LDA predicts that CrAl3 (space group I4/mmm) (+2% uniaxial strain along [001], other dimensions held) (remark: not the ground state) has an energy relative to the unstrained cell of 3.395 meV/atom and a uniaxial stress, positive in tension of 4.065 GPa.
PET-OMAD-S (machine-learned potential) gives Ba2Ru2AsPF2 (space group Imma) (+1.5% shear strain between [100] and [001]) an energy relative to the unstrained cell of 0.545 meV/atom and a shear stress of 0.587 GPa.
revTPSS predicts that Mg6SnSiNF (space group F-43m) (-2.4% uniaxial strain along [111]) has an energy relative to the unstrained cell of 3.768 meV/atom and a uniaxial stress, positive in tension of -2.825 GPa.
optB88-vdW predicts that cubic SrTiO3 (space group Pm-3m) (+2.4% biaxial strain in the (111) plane) has an energy relative to the unstrained cell of 15.56 meV/atom and a mean in-plane stress, positive in tension of 8.258 GPa.
SevenNet-l3i5 (machine-learned potential) gives CsCl-type CoSi (space group Pm-3m) (-1.6% uniaxial strain along [001]) an energy relative to the unstrained cell of -0.462 meV/atom and a uniaxial stress, positive in tension of 0.738 GPa.
PBEsol gives CsSnBr3 (space group P4/mbm) (-1.5% biaxial strain in the (001) plane) an energy relative to the unstrained cell of 2.137 meV/atom and a mean in-plane stress, positive in tension of -0.587 GPa.
Stillinger-Weber (force field) predicts that HgZn$_{4}$S$_{2}$Se$_{3}$ (space group R3m, #160) (-1.6% (10$\bar{1}$0) biaxial strain) has an energy relative to the unstrained cell of 4.299 meV/atom and a mean in-plane stress, positive in tension of -1.900 GPa.
SevenNet-0 (machine-learned potential) predicts that Ba$_{2}$RhPdSn$_{4}$ (space group Amm2, #38) (-1.5% (100) biaxial strain) (remark: doubtful: it relaxed to a cell whose proportions differ from the given one's by over 8%) has an energy relative to the unstrained cell of 1.499 meV/atom and a mean in-plane stress, positive in tension of -0.589 GPa.
PET-OMat-S (machine-learned potential) gives RhC6N6H3 (space group P-31m) (+2.4% biaxial strain in the (0001) plane, other dimensions held) an energy relative to the unstrained cell of 4.833 meV/atom and a mean in-plane stress, positive in tension of 2.344 GPa.
LDA predicts that cubic LaAlO$_{3}$ (space group Pm$\bar{3}$m, #221) (+2% (001) biaxial strain) has an energy relative to the unstrained cell of 10.09 meV/atom and a mean in-plane stress, positive in tension of 7.822 GPa.
rigid-ion Morse (force field) predicts that Ruddlesden-Popper Ba2SnO4 (space group I4/mmm) (-1% uniaxial strain along [110]) has an energy relative to the unstrained cell of 0.910 meV/atom and a uniaxial stress, positive in tension of -1.807 GPa.
PET-MAD-S 1.6+D3(BJ) (machine-learned potential) gives MgZnSe2 (space group R3m) (+0.8% biaxial strain in the (10-10) plane) an energy relative to the unstrained cell of 0.876 meV/atom and a mean in-plane stress, positive in tension of 0.740 GPa.
PET-OMat-S (machine-learned potential) gives Sr2Rh2GeSi (space group P4mm) (-3% biaxial strain in the (001) plane) an energy relative to the unstrained cell of 16.68 meV/atom and a mean in-plane stress, positive in tension of -3.508 GPa.
PBEsol gives ramsdellite-type TiO$_{2}$ (under uniaxial strain of +2.4% in the [001] direction, other dimensions fixed) an energy relative to the unstrained cell of 2.083 meV/atom and a uniaxial stress, positive in tension of 2.447 GPa.
SevenNet-l3i5 (machine-learned potential) gives Ba$_{2}$IrAu (space group R3m, #160) (-1.2% (0001) biaxial strain) an energy relative to the unstrained cell of 4.481 meV/atom and a mean in-plane stress, positive in tension of -1.619 GPa.
MS-B86bl gives Ti3MoAl2 (space group P-3m1) (+1.5% uniaxial strain along [0001], other dimensions held) an energy relative to the unstrained cell of 2.329 meV/atom and a uniaxial stress, positive in tension of 3.554 GPa.